At the r2SCAN+rVV10 level, Y5Si3 (10-10) [P63/mcm] on Cu (111) [Fm-3m], lattice match 3 shows a work of separation of 2.92 J/m², a shortest distance across of 2.28 Å and a contact potential of -0.619 eV.
According to r2SCAN+rVV10, AlP (100) [F-43m] on Ag2ZnSnS4 (001) [I-42m] has a work of separation of 1.72 J/m², a shortest distance across of 2.39 Å and an interface dipole of 1.30 eV.
According to r2SCAN+rVV10 with HSE06 band edges, P21/c Ba3P14(10-1) on P63/mmc BaAgSb(10-12) has a valence offset (film less substrate) of -2.15 eV and a conduction offset (film less substrate) of -0.0653 eV.
According to r2SCAN+rVV10, MgAl2O4 (110) [Fd-3m] on Sr2Ta2O7 (010) [Cmcm] has a work of separation of 1.25 J/m², a shortest distance across of 1.87 Å and an interface dipole of 1.19 eV.
According to r2SCAN+rVV10 with HSE06 band edges, the Bi4Ge3O12 (110) [I-43d]/Si (110) [Fd-3m] heterojunction has a valence offset (film less substrate) of -2.98 eV and a conduction offset (film less substrate) of 0.488 eV.
At the r2SCAN+rVV10 with HSE06 band edges level, the Sr2In2O5 (100) [Ima2]/Te (10-10) [P3121] heterojunction shows a valence offset (film less substrate) of -1.89 eV and a conduction offset (film less substrate) of -0.00562 eV.
According to r2SCAN+rVV10 with HSE06 band edges, the MgCO3 (10-14) [R-3c]/Cr2O3 (10-11) [R-3c] heterojunction has a valence offset (film less substrate) of -1.92 eV and a conduction offset (film less substrate) of 0.691 eV.
According to r2SCAN+rVV10 with HSE06 band edges, the MoO3 (100) [Pnma]/NaH (100) [Fm-3m] heterojunction has a valence offset (film less substrate) of -1.98 eV and a conduction offset (film less substrate) of -3.67 eV.
According to r2SCAN, PtRu on an a-SiO2 substrate (remark: a learned potential made the glass) has an effective work function of 4.92 eV, a work function of the parted electrode of 5.16 eV and a unrelaxed work of separation of 0.441 J/m².
At the r2SCAN+rVV10 level, Cmcm NiB(010) on Cmcm Sr3Sn2O7(100) (remark: this method failed a lab check: work of separation) shows a work of separation of 0.914 J/m².
At the r2SCAN+rVV10 level, NaMgAs (001) [P4/nmm] on SnO2 (100) [P42/mnm] shows a work of separation of 0.655 J/m², a shortest distance across of 2.27 Å and an interface dipole of -2.65 eV.
At the r2SCAN+rVV10 with HSE06 band edges level, the SnS2 (0001) [P-3m1]/RbPrSe2 (10-14) [R-3m] heterojunction (remark: 4f levels left out) shows a valence offset (film less substrate) of -1.77 eV and a conduction offset (film less substrate) of -2.00 eV.
At the r2SCAN+rVV10 with HSE06 band edges level, LaOF (001) [P4/nmm] covered by NdHg (110) [Pm-3m] (remark: this method failed a lab check: a barrier's change between two metals on one substrate; 4f levels left out) shows an electron barrier of 2.15 eV and a hole barrier of 4.25 eV.
According to r2SCAN+rVV10, MoP (10-10) [P-6m2] on LaVO4 (010) [P21/c] (remark: this method failed a lab check: work of separation) has a work of separation of 0.617 J/m².
At the r2SCAN+rVV10 level, P4/mmm TiAlN2(001) [rock salt (100)] on Pnma Sb2Se3(101) shows a shortest distance across of 2.59 Å and an interface dipole of -2.92 eV.
At the r2SCAN+rVV10 level, TaO2 (100) [P42/mnm] on SnSe2 (0001) [P-3m1] shows a shortest distance across of 2.38 Å and an interface dipole of -0.851 eV.